[rev-vdW-DF2] Hf/N-terminated HfN(100) with adsorbed CHCHCHCH (remark: this method missed its lab check): reaction energy of formation from gaseous CH₄ and gaseous H₂ = 4.14 eV
[HSE] Si on Al's site near the interface of Al2O3 on Si(001), 1.6 Å into the amorphous Al2O3 from interface 2, the lower (001) face of Si against Al2O3, at a site bonded to 4 O, Fermi level at the VBM of Si, against Si and fcc Al (remark: one site in one model; a hybrid's energy for a metal is a doubtful reference; not checked against measurements): formation energy for a defect charge of +1 = 0.45 eV, formation energy for a defect charge of -1 = 3.55 eV
[HISS] In substituting for P near the pseudomorphic In₀.₅Ga₀.₅As/InP(001) interface, 8.1 Å into the InP from interface 1, at a site bonded to 4 In, Fermi level at the VBM of In0.5Ga0.5As, against tetragonal In and black P (remark: one site in one model; not converged with the cell's size; a hybrid's energy for a metal is a doubtful reference; not checked against measurements): formation energy for a defect charge of +2 = 3.04 eV
[HSE] interstitial H atom in the vicinity of the a-ZrO₂/a-Al₂O₃ interface, 4.7 Å into the amorphous Al2O3 from interface 2, bonded to 1 O at charge +1, bonded to 2 Al at charge -1, Fermi level at the VBM of amorphous ZrO2, against H2 molecules (remark: one site in one model; not checked against measurements): formation energy for a defect charge of 0 = 2.44 eV, formation energy for a defect charge of -1 = 4.67 eV
[optB88-vdW//rev-vdW-DF2] Al(CH₃)₂ on the Al-terminated (100) surface of RuAl precovered with 14.9 F/nm², 1.07 nm² cell (remark: the same calculation in rev-vdW-DF2 missed its lab check on clean surfaces; the surface itself rearranges): E_form (ref. Al(s), CH₄(g), H₂(g)) = -1.29 eV
[r2SCAN+rVV10//rev-vdW-DF2] CHCHCHCHC adsorbed on Al/Cu-terminated η2-CuAl(001) (axes b < c < a) (remark: the same calculation in rev-vdW-DF2 missed its lab check): reaction energy of formation from gaseous CH₄ and gaseous H₂ = 6.95 eV
[RPBE//rev-vdW-DF2] CH2C adsorbed on Al-terminated Al3Ti(110) precovered with 10.7 C per nm², 1.4 nm² cell (remark: the same calculation in rev-vdW-DF2 missed its lab check on clean surfaces; the surface itself rearranges; the layer rearranges into a lower form than its reference; the layer has a lower arrangement that the search missed; may include a further rebuilding of the surface): reaction energy of formation from gaseous CH₄ and gaseous H₂ = 2.34 eV
[optB88-vdW//rev-vdW-DF2] cyclo[CH₂CH₂CH₂CHCH₂CH₂CHCH]/θ-CuAl₂(101), Al/Cu termination (remark: the same calculation in rev-vdW-DF2 missed its lab check): reaction energy of formation from gaseous CH₄ and gaseous H₂ = 6.52 eV
[HSE] V_Ga near the interface of SiO₂ on the polar faces of GaN, 3.9 Å into the GaN from interface 2, the N face, (000-1), of GaN against SiO2, at a site bonded to 4 N, Fermi level at the VBM of GaN, against α-Ga (remark: one site in one model; the defect moves or rebonds away from this site; not converged with the cell's size; a hybrid's energy for a metal is a doubtful reference; not checked against measurements): formation energy for a defect charge of +2 = 5.47 eV
[HISS] Ga_Al near the a-Al₂O₃/a-InGa₃Zn₂O₈ interface, 0.2 Å into the amorphous InGa3Zn2O8 from interface 1, at a site bonded to 5 O, Fermi level at the VBM of amorphous InGa3Zn2O8, against α-Ga and fcc Al (remark: one site in one model; a hybrid's energy for a metal is a doubtful reference; not checked against measurements): formation energy for a defect charge of 0 = 3.13 eV
[r²SCAN] Hf_In near the a-HfO₂/a-In₂O₃ interface, 4.1 Å into the amorphous In2O3 from interface 1, at a site bonded to 6 O, Fermi level at the VBM of amorphous In2O3, against hcp Hf and tetragonal In (remark: one site in one model; not checked against measurements): formation energy for a defect charge of +1 = -7.09 eV
[rev-vdW-DF2] atomic H on mixed-terminated (Al/Ir) IrAl(110) pre-dosed with 11.7 H per nm², 1.02 nm² cell (remark: this method missed its lab check on clean surfaces): E_form (ref. H₂(g)) = -0.47 eV, change in E_ads with respect to the pristine surface (positive = less strongly bound) = 0.15 eV
[HSE] V_C near the interface of SiO₂ on polar 4H-SiC surfaces (interface model 3), 3.8 Å into the 4H-SiC from interface 1, the Si face, (0001), of 4H-SiC against SiO2, at a site bonded to 4 Si, Fermi level at the VBM of 4H-SiC, against graphite (remark: one site in one model; not checked against measurements): formation energy for a defect charge of +2 = 1.80 eV, formation energy for a defect charge of +1 = 3.06 eV, formation energy for a defect charge of 0 = 4.47 eV, formation energy for a defect charge of -1 = 7.16 eV, formation energy for a defect charge of -2 = 9.89 eV
[HISS] interstitial C atom close to the interface between Al₂O₃ and 4H-SiC(0001), 3.6 Å into the 4H-SiC from interface 2, the C face, (000-1), of 4H-SiC against Al2O3, bonded to 1 C + 3 Si at charge +2, bonded to 1 C + 3 Si at charge -2, Fermi level at the VBM of 4H-SiC, against graphite (remark: one site in one model; includes a wider rearrangement of the stack; not converged with the cell's size; not checked against measurements): formation energy for a defect charge of +1 = 2.76 eV, formation energy for a defect charge of -2 = 8.90 eV
[r2SCAN+rVV10//rev-vdW-DF2] CH₃CHOH adsorbed on a (111) iridium surface already carrying 3.1 acetylacetonate groups per square nanometer, 1.61 nm² cell, acac: acetylacetonate (remark: the same calculation in rev-vdW-DF2 missed its lab check on clean surfaces; the layer rearranges into a higher form than its reference, and a lower one may exist; the layer has a lower arrangement that the search missed; the search may have missed a lower arrangement of the layer): formation energy (gas-phase references: CH₄, H₂O, H₂) = 1.90 eV
[rev-vdW-DF2] COOH adsorbed on Ru(101̄5) already carrying 8.9 O adatoms per square nanometre, 1.35 nm² cell (remark: this method missed its lab check on clean surfaces; the search may have missed a lower arrangement of the layer): formation energy (gas-phase references: H₂O, CH₄, H₂) = 1.49 eV, change in E_ads with respect to the pristine surface (positive = less strongly bound) = 0.73 eV